- ordered Ga2Se0.5Te2.5 (Imm2): r2SCAN calculated energy band gap 0.00 eV